Calculated properties

According to PBE+D3(BJ), Bi1 Sb1 Se3 (R3m) has a lowest zone-centre optic mode frequency (negative when imaginary) of 48.47 cm⁻¹. According to r2SCAN, C3 Ge1 Si3 Sn1 (P3m1) has a density of states N(E) averaged over approximately EF ± 0.2 eV of 0.121 states/eV per atom. When unstrained Fe0.6Ni0.4 (alloy, Fm-3m) is measured, the ordered moment is 2.44 μB (polycrystal, for Fe, 298 K, disordered, neutron scattering). At the PBE level, Fe3 Ni2 (P4/mmm) (ε_biax = +2.4% in the (001) plane, all other strains zero) shows a density of states N(E) averaged over approximately EF ± 0.2 eV of 0.719 states/eV per atom, a spin polarization near EF of -55.19 %, a largest atomic spin magnetic moment of 2.718 μ_B, an E_strain of 12.93 meV atom⁻¹ and a direction-averaged in-plane stress σip (positive for tension) of 7.731 GPa. According to r²SCAN+rVV10, Co1 Ir1 Mo2 (P3m1) (biaxial ε∥ = +1%, (0001) plane) has a total magnetic moment per atom of 0.34 μB per atom.